Q: What does DFT (r2SCAN) give for L10 TiAl(111) under a thin melt-quenched Al2O3 layer (layer of 49 atoms per nm², mean of 2 samples, 111 Å² surface cell) (remark: a learned potential made the layer)?
A: The average bond distance from added aluminum atoms to neighbouring substrate aluminum atoms is 2.83 Å, the d(Al–O), mean over bonds between added atoms and substrate is 1.88 Å, the d(Ti–Al), mean over bonds between added atoms and substrate is 2.88 Å and the d(Ti–O), mean over bonds between added atoms and substrate is 2.12 Å.

Task: estimate the DFT (r2SCAN) result for D022 Al3Ti(112) under a thin melt-quenched Al2O3 layer (layer of 50 atoms per nm², mean of 2 samples, 110 Å² surface cell) (remark: a learned potential made the layer).
Answer: average bond distance from added aluminum atoms to neighbouring substrate aluminum atoms 2.76 Å, d(Al–O), mean over bonds between added atoms and substrate 1.88 Å, d(Ti–Al), mean over bonds between added atoms and substrate 2.95 Å and d(Ti–O), mean over bonds between added atoms and substrate 2.06 Å

Task: estimate the DFT (r2SCAN) result for Al-terminated L12 Al3Sc(100) under a thin melt-quenched Al2O3 layer (layer of 49 atoms per nm², mean of 2 samples, 134 Å² surface cell) (remark: a learned potential made the layer).
Answer: average bond distance from added aluminum atoms to neighbouring substrate aluminum atoms 2.71 Å, d(Al–O), mean over bonds between added atoms and substrate 1.85 Å and d(Sc–O), mean over bonds between added atoms and substrate 2.29 Å